DFT results

Hf4ZrS8Te2 (C2/m, No. 12) was studied in rVV10, where its V/N equals 25 Å³/atom.
Within rev-vdW-DF2, Sn2ZrF8 (C2/m, No. 12) is found to have a V/N of 17 Å³/atom.